First-principles data

Crystal, Space group, experimental value, Theory, Result
Na3Fe2S4, Cm, "Na3Fe2S4 (Pnma): density = 2.71 g/cm³ (X-ray density, X-ray diffraction)", r2SCAN+rVV10, theoretical density 2.62 g cm⁻³; cohesion energy 3.81 eV atom⁻¹
As4Te3, R-3m, -, r2SCAN+rVV10, ΔEf 0.1 eV atom⁻¹